Calculated properties

Formula  Space group  Case  Functional  Remark  Result
the aqueous cleavage of the Si-H bond of Si(GeH3)2(SiH3)-H (a cluster model of SiGe) by water  -  3 further explicit waters, in pure water, associative path  ωB97M-V/SMD//B3LYP-D4  this method missed its lab check  Gibbs energy of activation at 25 °C taken as the largest increase from the reactants or any preceding minimum 142.0 kJ mol⁻¹; lg(k/s⁻¹) per bond from Eyring theory in pure H2O at 25 °C -12.1
(Y, Cl) co-doped anatase TiO2 (1 Y_Ti + 1 Cl_O in 8 f.u.)  -  lowest arrangement found, stress-free, space group Cm, the ideal anatase cell's axes a ≤ b  PBEsol on r2SCAN+rVV10 geometries  not checked against measurements; functionals give different space groups  site-averaged aa component of the Ti Born effective charge tensor 5.83 e; mean Born charge of titanium in the b direction 5.85 e; mean Z*cc(Ti) 5.52 e; site-averaged aa component of the Y Born effective charge tensor 3.75 e; mean Born charge of yttrium in the b direction 4.46 e; mean Z*cc(Y) 4.28 e
reaction Ru(C6H6)(tmm)* → Ru(CH2C(CH)CH2)(C6H6)* + H* on Ru(0001) precovered with 12.6 O per nm²  -  1.59 nm² cell, tmm: trimethylenemethane  optB88-vdW//rev-vdW-DF2  the same calculation in rev-vdW-DF2 missed its lab check on clean surfaces' barriers; the barrier may be too low, as DFT didn't follow the whole path  transition-state energy relative to the separately adsorbed products 0.90 eV
amorphous phase of In-Ga-Zn-O with 2:1:1 cation stoichiometry  -  O atom (bonded to 2 In and 1 Ga; 3.53 Å from the defect) at an O vacancy holding one H (charge -1; as H on metal; the missing O was bonded to 4 In; nearest metals In at 1.9 Å, In at 2.4 Å, In at 2.7 Å, In at 2.9 Å and In at 3.5 Å)  DFT-r2SCAN  not checked against measurements; a learned potential made the glass; it may ionize in a larger cell; metals trap two of the electrons, and in HSE06 such forms are almost never as stable as charge +1; without the cell's charged background, about 0.2 eV higher per unit of positive charge; with the core hole its sign may differ  initial-state ΔBE(O 1s) vs. the O mean in the defect-free film -0.09 eV; initial-state contribution to the O 1s binding energy shift, referenced to the same atom with no defect present 0.11 eV
diamond cubic Si  Fd-3m  Se on Si's site next to a vacancy of Si, net spin 1 μB at charge +1 and 2 μB at charge 0  DD-r2SCAN + one-dimensional multiphonon theory with HSE06 coupling  the spin is unsure; the carrier changes its orbital on the way; from an extrapolated curve; other routes probably dominate; such values missed their lab check badly, and real capture can be far faster  electron trapping cross-section at 300 K, direct multiphonon mechanism, trap charge +1 before capture 6.4e-18 cm²
interstitial H near the interface of SiO2 on Si0.75Ge0.25(110) strained to Si  -  0.6 Å into the Si0.75Ge0.25 from interface 2, bonded to 1 O at charge +1, bonded to 1 Si at charge -1  HISS  one site in one model; shallow levels aren't counted; its depth differs with its charge  energetically favoured charge state with EF at the top of the Si0.75Ge0.25 valence band 1 e; stable charge state for the Fermi level at the Si0.75Ge0.25 conduction band minimum -1 e
H interstitial near the SiO2/Si(001) interface (model 2)  -  7.3 Å into the Si from interface 1, bonded to 2 Si at charge +1, bonded to 1 Si at charge -1  DFT-HSE06  one site in one model; shallow levels aren't counted; its depth differs with its charge  stable charge state q for EF = EV (Si) 1 e; defect charge state with the Fermi level at the Si conduction band edge -1 e
CoH(PF2) on Al/Co-terminated CoAl(110)  -  -  rev-vdW-DF2  this method missed its lab check; some starts fell apart, so it may be short-lived  ΔE_form (ref. Co(s), HF(g), PH3(g), H2(g)) -2.03 eV
baddeleyite (ZrO2)  -  Si atom occupying a Zr lattice site, net spin 1 μB at charge +1 and 0 μB at charge 0, in a metastable form at charge 0  HISS  it has rearranged away from the named sites; such values missed their lab check  reorganization energy in charge state +1, from the optimized geometry of charge state 0 1.57 eV; Huang-Rhys parameter for charge state +1, from the relaxed geometry of charge state 0 39; effective phonon energy at charge +1, +1/0 configuration coordinate 36 meV; reorganization energy in charge state 0, from the optimized geometry of charge state +1 1.64 eV; Huang-Rhys parameter for charge state 0, from the relaxed geometry of charge state +1 38; effective phonon energy at charge 0, +1/0 configuration coordinate 40 meV
non-crystalline SiO2 with 4.1 surface OH groups per square nanometer  -  reaction [C6H4N3]* + Mo(CO)6 → [C6H4N3]Mo(CO)5* + CO at a full inhibitor layer of benzotriazole (bound by benzotriazole + OH* → C6H4N3* + H2O; 2.1 per nm²), 1.45 nm² cell, gas at 10 Pa  transition-state theory on ωB97M-V//r2SCAN+rVV10  not checked against measurements; an unconfirmed saddle; one patch of a glass that a learned potential made; the slab has a lower form; with estimated vibrations  log10 of the net rate per site in s⁻¹ at 150 °C, for this reaction in the absence of competing ones -10.3; log10 of the net rate per site in s⁻¹ at 250 °C, for this reaction in the absence of competing ones -8.4; log10 of the net rate per site in s⁻¹ at 350 °C, for this reaction in the absence of competing ones -7.0
bare W(110)  -  ordered monolayer of the phosphonic acid C8H19O3P (R-PO(OH)2 → RPO3H* + ½ H2, R = octyl)  rev-vdW-DF2  this kind of calculation missed its lab check  most stable coverage by energy per molecule (among 3.54, 4.04 and 4.72) 4.72 molecules/nm²
Lu-substituted wurtzite Ga0.75Sc0.25N (4.17% cation-site substitution)  -  stress-free, one quasi-random Ga34Sc12Lu2N48 cell  r2SCAN+rVV10  -  effective coordination of Ga atoms 4.0; average length of bonds to Ga 1.958 Å; effective coordination of Sc atoms 4.0; average length of bonds to Sc 2.080 Å; effective coordination of Lu atoms 4.0; average length of bonds to Lu 2.154 Å